Ti2O(PO4)2·H2O (P21): theory against experiment

Density: calculated: DFT-r2SCAN 3.09 g/cm³ | measured: 3.1 g/cm³; 3.13 g/cm³ (X-ray density)